Fe7Pd (I4/mmm)
functional: SevenNet-0 (machine-learned potential)
formation enthalpy: 0.0 eV atom⁻¹

SnPtO4 (No. 10)
functional: RPA@r²SCAN
remark: doubtful: it includes the strain energy of another functional's geometry
formation enthalpy: -1.2 eV atom⁻¹

fluorotribromomethane (No. 62)
functional: TASK
computed minimum direct band gap: 4.144 eV

In4NPSb2 (No. 156)
functional: DFT (PBEsol)
cell volume per atom: 27 Å3/atom